{"compound": "AgSeF5", "space_group": "Pnma, No. 62", "method": "HSE", "calculated electronic band gap of a single layer [eV]": 5.09}
{"compound": "AlCrCl6", "space_group": "C2, No. 5", "method": "HSE", "calculated electronic band gap of a single layer [eV]": 4.19}
{"compound": "scandium oxyiodide", "space_group": "C2/m, No. 12", "method": "HSE", "calculated electronic band gap of a single layer [eV]": 3.12}
{"compound": "cobalt(IV) oxide", "space_group": "C2/m, No. 12", "method": "HSE", "calculated electronic band gap of a single layer [eV]": 2.50}